Calculated properties

crystal; symmetry; system; method; remark; result
GaAl2As3; P3m1; +2.4% biaxial strain in the (0001) plane, other dimensions held; DFT (PBEsol); -; "mean distance to the nearest neighbour 2.484 Å; shortest distance from Al to its first shell of neighbours 2.479 Å; longest distance from Al to its first shell of neighbours 2.507 Å"
GdNiGe; Pnma; -; PBE+U; -; largest spin moment on one atom 6.910 μB
Al7Ge2Si7; P3m1; cell parameters taken from Sn7Ge2Si7; DFT-LDA; -; density of states within about 0.4 eV of the Fermi level 0.518 states/eV per atom
ordered Sn0.125Si0.375Ge0.5; I-42m; -; DFT (PBEsol); without LO-TO splitting; top optical phonon 401 cm⁻¹
Hf2PtZn; P4mm; -; revPBE; -; volume 19 Å³ per atom
ordered Hf0.5Zr0.5O2; I-4m2; cell parameters taken from HfTiO4; GW (G0W0 from PBE); -; calculated smallest direct gap 6.273 eV
ZrVTi2Si4; Pmm2; -; rev-vdW-DF2; -; density of states within about 0.2 eV of the Fermi level 0.572 states/eV per atom
CrFePtPd; Pmm2; +2.25% shear deformation between [001] and [010]; r2SCAN meta-GGA; -; net moment 0.0 μB per atom
GaTe; -; 2D slab; PBE0@PBE; -; electron affinity 3.2 eV
Na2PdI6; I4/mmm; -; r²SCAN+rVV10; -; calculated band gap 0.0 eV
In2Ga3Al3N8; Pm; -; DFT (PBEsol); -; hole mass (harmonic mean over directions) 0.540 m_e
Ag3Cu3In2; Pmm2; +2% [100] uniaxial strain, lateral dimensions fixed; TPSS; -; density of states within about 0.2 eV of the Fermi level 0.302 states/eV per atom